{"compound": "tetragonal Co4Rh", "space_group": "I4/m", "system": "at 8 gigapascals", "method": "PBEsol+SOC", "computed band-gap energy [eV]": 0.00}